## Co9S8 [I4/mmm], Zn substituting for Co (7-fold site), 1 in 18
WC results
density of states within about 0.4 eV of the Fermi energy: 0.529 states/eV per atom

## FeCo4Ni [P3m1], Ga substituting for Co (site 4 of 4), under +1% of biaxial strain in the (0001) plane, 25% Ga
rSCAN results
density of states within about 0.4 eV of the Fermi energy: 0.766 states/eV per atom
electron spin polarization in an energy window around EF: -61.78 %
total spin magnetic moment of the cell: 8.427 Bohr magnetons
maximum spin magnetic moment on a single atom: 2.819 Bohr magnetons

## LiHg3 [P6_3/mmc, #194], lithium-site indium (In_Li), under +1.2% of biaxial strain in the (0001) plane, 1 in 6
r2SCAN meta-GGA results
density of states within about 0.4 eV of the Fermi energy: 0.284 states/eV per atom

## MoRu7 [Cmm2, #35]
DFT (PBEsol) results
density of states within about 0.4 eV of the Fermi energy: 0.811 states/eV per atom

## Ta3NbC3 [R3m, #160], tantalum-site tin (Sn_Ta) (site 1 of 3), 16.7% Sn
r2SCAN meta-GGA results
remark: doubtful: the average over energy may be far from the value at the Fermi level itself, and can even change the other way
density of states within about 0.4 eV of the Fermi energy: 0.338 states/eV per atom

## hcp Ir
MS2 results
density of states within about 0.4 eV of the Fermi energy: 1.134 states/eV per atom

## ZrRuP [Pnma, #62]
vdW-DF-C09 results
density of states within about 0.4 eV of the Fermi energy: 0.551 states/eV per atom

## cubic Laves phase ZrV2, zirconium-site titanium (Ti_Zr), 12.5% Ti
LAK results
remark: doubtful
density of states within about 0.4 eV of the Fermi energy: 1.906 states/eV per atom

## WN [P3m1, #156], neutral hydrogen interstitial (H_i), 36-atom cell
DFT (PBE) results
density of states within about 0.4 eV of the Fermi energy: 0.611 states/eV per atom

## PbPd2As2 [P4/nmm, #129], neutral lead monovacancy (V_Pb), 30-atom cell
SCAN results
density of states within about 0.4 eV of the Fermi energy: 0.462 states/eV per atom

## As [Cmce]
r2SCAN meta-GGA results
density of states within about 0.4 eV of the Fermi energy: 0.080 states/eV per atom

## ordered Ta0.5Nb0.5Mo0.5W0.5As4 [Cm, #8]
DFT (PBEsol) results
density of states within about 0.4 eV of the Fermi energy: 0.328 states/eV per atom
TaNbW2As8–TaNbMo2As8 mixing energy (Cm endmembers as reference): -0.579 meV/atom

## FeB-type TiSi [Pnma, #62]
LAK results
density of states within about 0.4 eV of the Fermi energy: 0.354 states/eV per atom

## Rb2Bi3 [Fmmm, #69], neutral rubidium monovacancy (V_Rb) (10-fold site), 30-atom cell
DFT-LDA results
density of states within about 0.4 eV of the Fermi energy: 0.455 states/eV per atom

## Si2CGe [R3m, #160], silicon-site antimony (Sb_Si) (3-fold site), 7.14% Sb
DFT-LDA results
density of states within about 0.4 eV of the Fermi energy: 0.139 states/eV per atom

## TaWGeSi3 [Amm2, #38]
SCAN results
density of states within about 0.4 eV of the Fermi energy: 0.254 states/eV per atom

## ZrWCS [P-6m2, #187], neutral oxygen interstitial (O_i), 32-atom cell
DFT (PBE) results
density of states within about 0.4 eV of the Fermi energy: 0.372 states/eV per atom

## SrAg2Si2 [I4/mmm]
r2SCAN meta-GGA results
density of states within about 0.4 eV of the Fermi energy: 0.290 states/eV per atom

## Co2Al5 [P63/mmc], neutral Co vacancy (12-fold site), 28-atom cell
rev-vdW-DF2 results
density of states within about 0.4 eV of the Fermi energy: 0.308 states/eV per atom

## hexagonal MnNiGe [P6_3/mmc, #194], nickel-site gold (Au_Ni), 16.7% Au
DFT (PBE) results
density of states within about 0.4 eV of the Fermi energy: 0.670 states/eV per atom
electron spin polarization in an energy window around EF: -16.72 %
total spin magnetic moment of the cell: 18.05 Bohr magnetons
maximum spin magnetic moment on a single atom: 2.917 Bohr magnetons

## WGe2SiO8 [Immm, #71], oxygen-site nitrogen (N_O) (next to 2 Ge and 1 W), 6.25% N
DFT (PBE) results
density of states within about 0.4 eV of the Fermi energy: 0.214 states/eV per atom

## Pt7PdGeSi7 [Pm], neutral Si vacancy (site 4 of 5), 32-atom cell
SCAN results
density of states within about 0.4 eV of the Fermi energy: 0.227 states/eV per atom

## PtPdSi2 [Pmn21], (100) surface, 7.1 Å film
DFT (PBE) results
density of states within about 0.4 eV of the Fermi energy: 0.417 states/eV per atom

## Re2RuPtSi2 [Pmn2_1, #31], neutral silicon monovacancy (V_Si) (next to 3 Pt, 5 Re and 1 Ru), 24-atom cell
DFT (PBEsol) results
density of states within about 0.4 eV of the Fermi energy: 0.579 states/eV per atom